Calculated properties

Crystal & System & Functional & Remark & Reactive chemisorption energy, gas-phase reference (negative = exothermic) [eV] \\
\hline
adsorbed XeF2 on amorphous HfO2 at an OH coverage of 6.7 groups per nm² & coverage 0.84 per nm², reacted: split into Xe (unbound) and 2 × F (on Hf), 2 Xe-F bonds opened & ωB97M-V//r²SCAN+rVV10 & not checked against measurements; one small patch, and a learned potential made the glass; other products may be lower & -3.33 \\
ethyl mercaptan adsorbed on a bare AlN(10-10) surface & coverage 1.08 per nm², reacted: split into C2H5S (on Al) and H (on N), 1 S-H bond opened & r²SCAN+rVV10 & not checked against measurements; other products may be lower & -3.11 \\
butanal adsorbed on Si(100)-(2×1), with one H on each dimer atom & coverage 0.85 per nm², reacted: C4H9O (with H from the surface, on Si) & RPBE-D3//r²SCAN+rVV10 & not checked against measurements; other products may be lower & -1.56 \\
hexafluorobutadiene adsorbed on hydroxylated bixbyite Y2O3(111), with 3.1 bridging OH per nm² & coverage 0.52 per nm², reacted: split into C4F5 (on O and Y) and F (on Y), 1 C-F bond opened & r²SCAN+rVV10 & not checked against measurements; other products may be lower & -4.07 \\
Br2 adsorbed on bare Cu(111) & coverage 1.14 per nm², reacted: split into 2 × Br (on Cu), 1 Br-Br bond opened & r²SCAN+rVV10 & this method missed its lab check & -4.33 \\
GeH4 adsorbed on the clean, buckled-dimer Ge(100)-p(2×2) surface & coverage 0.78 per nm², reacted: split into GeH3 (on Ge) and H (on Ge), 1 Ge-H bond opened & ωB97M-V//r²SCAN+rVV10 & the same calculation in r2SCAN+rVV10 missed its lab check; other products may be lower & -1.36 \\
HfCl4 adsorbed on bare amorphous Al2O3 & coverage 0.90 per nm², reacted: split into HfCl3 (on Al and O) and Cl (on Al), 1 Hf-Cl bond opened & r²SCAN+rVV10 & not checked against measurements; one small patch, and a learned potential made the glass; other products may be lower & -3.25 \\
BCl3 on amorphous SiO2 with 2.1 trimethylsiloxy (OSiMe3) and 2.1 OH groups per nm² & coverage 0.69 per nm², reacted: split into BCH3Cl2 (with CH3 from the surface, unbound) and Cl (on Si), 1 B-Cl bond opened & rev-vdW-DF2//r²SCAN+rVV10 & not checked against measurements; one small patch, and a learned potential made the glass; the surface is metastable, as it has a lower form; other products may be lower & -0.83 \\
HfCl4 on GaN(10-10) with each top-layer Ga capped by one F and each top-layer N by one H & coverage 1.01 per nm², reacted: HfFCl4 (with F from the surface, on F and Ga) & rev-vdW-DF2//r²SCAN+rVV10 & not checked against measurements; other products may be lower & -1.41 \\
HBr on hydroxylated anatase TiO2(001) with 4.7 terminal OH per nm² & coverage 0.78 per nm², reacted: split into Br (unbound) and H (on O), 1 Br-H bond opened & ωB97M-V//r²SCAN+rVV10 & not checked against measurements; the real surface's reconstruction is left out; other products may be lower & -0.38 \\
MoO2Cl2 adsorbed on bare rutile-phase SnO2(110) & coverage 0.78 per nm², reacted: split into MoO2Cl (on O and Sn) and Cl (on Sn), 1 Mo-Cl bond opened & rev-vdW-DF2//r²SCAN+rVV10 & not checked against measurements; depends on the slab's thickness; other products may be lower & -2.69 \\
SiI4 on clean NiSi(010) (Pnma setting, b the shortest axis) & coverage 0.89 per nm², reacted: split into SiI2 (on Ni and Si) and 2 × I (on Ni and Si), 2 I-Si bonds opened & r²SCAN+rVV10 & not checked against measurements; the thin slab distorts; the surface is metastable, as it has a lower form; other products may be lower & -4.15 \\
N2O adsorbed on bare Si0.5Ge0.5(100), with buckled dimers (p(2×2)) & coverage 0.82 per nm², reacted: split into N2 (unbound) and O (on Si), 1 N-O bond opened & RPBE-D3//r²SCAN+rVV10 & the same calculation in r2SCAN+rVV10 missed its lab check; one random arrangement of the alloy; other products may be lower & -3.78 \\
trimethylsilyl chloride adsorbed on the bare (100) surface of MgO & coverage 0.71 per nm², reacted: split into SiC3H9 (on O) and Cl (on Mg), 1 Si-Cl bond opened & HSE06-D3//r²SCAN+rVV10 & not checked against measurements; other products may be lower & -1.32 \\
NF3 on a TiN(111) slab whose next N layer is fully exchanged for O & coverage 1.08 per nm², reacted: split into NF2 (on Ti) and F (on Ti), 1 F-N bond opened & r²SCAN+rVV10 & not checked against measurements; an idealized termination; other products may be lower & -3.12 \\
ClF3 adsorbed on hydroxylated wurtzite ZnO(10-10), with 3.0 terminal OH, 3.0 bridging OH and 3.0 H2O per nm² & coverage 0.75 per nm², reacted: split into OFCl (with O from the surface, unbound) and 2 × F (on Zn), 2 Cl-F bonds opened & rev-vdW-DF2//r²SCAN+rVV10 & not checked against measurements; other products may be lower & -2.32 \\
BuPO3H2 adsorbed on hydroxylated monoclinic ZrO2(-111), with 4.5 bridging OH per nm² & coverage 0.75 per nm², reacted: split into C4H10PO3 (on Zr) and H (on O), 1 O-H bond opened & RPBE-D3//r²SCAN+rVV10 & not checked against measurements; other products may be lower & -2.54 \\
H2S adsorbed on bare CoSi2(111), ending in a Si-Co-Si trilayer & coverage 0.91 per nm², reacted: split into SH (on Co and Si) and H (on Co), 1 S-H bond opened & rev-vdW-DF2 & not checked against measurements; other products may be lower & -1.73 \\
H2S* on hexagonal La2O3(0001) hydroxylated to 10.0 OH per nm² & coverage 0.83 per nm², reacted: split into SH (on La) and H (on O), 1 S-H bond opened & r²SCAN+rVV10 & not checked against measurements; one of several forms of this termination; the surface is metastable, as it has a lower form; other products may be lower & -1.32 \\
dicobalt hexacarbonyl tert-butylacetylene adsorbed on bare RuAl(110) & coverage 1.00 per nm², reacted: split into Co2C10H9O4 (on Al and Ru), 2 × CO (on Ru) and H (on Ru), 1 C-H and 2 Co-C bonds opened & rev-vdW-DF2 & the same calculation in r2SCAN+rVV10 missed its lab check; other products may be lower & -7.25 \\
SiH3Cl adsorbed on Ru(0001)-(2×2)-O with 0.25 ML O in hcp hollows & coverage 0.99 per nm², reacted: split into SiHCl (on O and Ru) and 2 × H (on Ru), 2 Si-H bonds opened & vdW-DF2 & not checked against measurements; other products may be lower & -1.24 \\
clean beta-phase Si3N4(10-10) substrate after HCl adsorption & coverage 0.76 per nm², reacted: split into Cl (on Si) and H (on N), 1 Cl-H bond opened & r²SCAN+rVV10 & not checked against measurements; other products may be lower & -4.26 \\
SiH2(NHtBu)2 adsorbed on Mo(110), with half a layer of O in threefold hollows (2×1) & coverage 0.55 per nm², reacted: split into SiC8H21N2 (on O) and H (on Mo), 1 Si-H bond opened & vdW-DF2 & not checked against measurements; other products may be lower & -1.72 \\
CF2/H:4H-SiC(0001), with each top-layer Si bonded to a single H & coverage 1.02 per nm², reacted: CHF2 (with H from the surface, on Si) & rev-vdW-DF2//r²SCAN+rVV10 & not checked against measurements; other products may be lower & -2.36 \\